DFT results

1. h-BN, (0001) plane strained biaxially by +3%, remaining dimensions unchanged: rev-vdW-DF2 mean distance to the nearest neighbour 1.494 Å, shortest distance from B to its first shell of neighbours 1.494 Å, longest distance from B to its first shell of neighbours 1.494 Å